SevenNet-l3i5 (machine-learned potential) run on Ni4SnSiO8 (F-43m) finished: softest optical mode frequency at q = 0 (negative if unstable) = 121.2 cm-1
N12 run on HfTa2Mo (P4/mmm) finished: softest optical mode frequency at q = 0 (negative if unstable) = 88.18 cm-1
MEAM (force field) run on MoPt2-type VPt2 (Immm) finished: softest optical mode frequency at q = 0 (negative if unstable) = 109.8 cm-1
MACE-MPA-0 (machine-learned potential) run on Ti2Mo2C3 (C2/m) finished: softest optical mode frequency at q = 0 (negative if unstable) = 159.7 cm-1